α-cristobalite SiO2(101) with 4.9 single silanols per nm², band of the bend of OH bonded to B (mixed with the Si-O stretch of O bonded to B and Si; B-O stretch of O bonded to B and Si; the highest in wavenumber of 3 such; one mode per cell) at the reacting site before the step B-O-H* + Hf(NMe2)4 → B-O-Hf(NMe2)3* + HNMe2 (earlier: BCl3 binds at O-H and loses Cl as HCl, then H2O replaces the grafted group's Cl with OH, releasing HCl (twice)), 1.6 nm² cell by r2SCAN+rVV10 (remark: not checked against measurements) -> IR intensity per cell with the field normal to the surface 64 km/mol
bare Ru(0001), band of the rock of CH3 bonded to N (mixed with the antisymmetric N-C stretch of CH3 bonded to N; the 3rd highest in wavenumber of 3 such; 2 modes per cell) at the reacting site after the step SiMe3* → SiMe2* + Me* (earlier: SiMe3(NMe2) dissociates at its bond to NMe2), 1.0 nm² cell by DFT-PBEsol (remark: not checked against measurements; the product may have lower forms) -> IR intensity per cell with the field normal to the surface 0.0 km/mol
β-Si3N4(10-10) with 4.5 NH2 and 4.5 NH per nm², band of the rock of NH2 bonded to Si (4 modes per cell) at the reacting site before the step N-H* + Hf(NMe2)4 → N-Hf(NMe2)3* + HNMe2, 1.3 nm² cell by r2SCAN+rVV10 (remark: not checked against measurements) -> IR intensity per cell with the field normal to the surface 1.0 km/mol
Si(001)-2×1 with all other surface sites capped by H, band of the symmetric Si-H stretch of SiH3 bonded to Si (one mode per cell) at the reacting site after the step SiH3CH3(g) → SiH3* + CH3* (at the two atoms of one dimer (bare Si and bare Si)), 2.4 nm² per periodic cell by rev-vdW-DF2 (remark: not checked against measurements; the product may have lower forms) -> IR intensity per cell with the field normal to the surface 28 km/mol
amorphous InGaZnO4 with 6.9 OH per nm², band of the bend of OH bonded to Ga and In (mixed with the bend of NH bonded to C and Si; the lower in wavenumber of 2 such; one mode per cell) at the reacting site before the step O-H* + O-SiH2(NHtBu)* → (O)2SiH2* + tBuNH2 (earlier: SiH2(NHtBu)2 binds at O-H and loses NHtBu as tBuNH2), 1.2 nm² cell by rev-vdW-DF2 (remark: not checked against measurements; one small patch, and a learned potential made the glass) -> IR intensity per cell with the field normal to the surface 31 km/mol